{"formula": "Sc2Ti2O7", "sg": "C2/m", "xc": "DFT (PBEsol)", "remark": "doubtful", "harmonic average of the effective mass of holes over crystal directions [m_0]": 1.326}
{"formula": "ordered GeS0.4Se0.6", "sg": "R-3m, no. 166", "case": "fixed Sn5S2Se3 cell", "xc": "DFT (PBE)", "remark": "doubtful", "harmonic average of the effective mass of holes over crystal directions [m_0]": 0.130}